Computed values

CaIn2 [P63/mmc], (11-20) surface, 4.9 Å film by r²SCAN → density of states within about 0.2 eV of the Fermi level 0.637 states/eV per atom
Y5Ru2Au [No. 69], neutral point defect Y_Ru (site 2 of 2), 32-site supercell by r²SCAN → mean outward shift of the defect site's first shell of neighbours 0.226 Å, largest shift of a host atom 0.358 Å
Hf3Si [No. 223], point defect Ge_Si, 12.5% Ge-doped by r²SCAN → lattice constant a 5.378 Å, mean distance from the doped site to its 12 nearest neighbours 3.031 Å, change in volume per atom 0.393 %
SiO2, film, in (10-11) orientation,, thickness of about 14 Å, with substitution of the outermost O by Se by HSE06 → calculated band gap 2.51 eV
BaPd4BiP2 [No. 123], point defect Pb_Bi, 1 out of 4 by HSE06 (remark: doubtful: it includes the strain energy of another functional's geometry) → substitution energy -0.05 eV
CdHgS2 [No. 160], point defect Al_Hg, 1 out of 7 by r²SCAN → substitution energy -1.92 eV
A15 Ta3Sn, point defect Na_Ta, 1 out of 24 by r²SCAN → lattice constant a 5.303 Å, mean distance from the doped site to its 14 nearest neighbours 3.138 Å, change in volume per atom 0.604 %
scheelite SrWO4(1 0 1) surface, film 4.9 angstroms in thickness by PBEsol → ionization potential 7.00 eV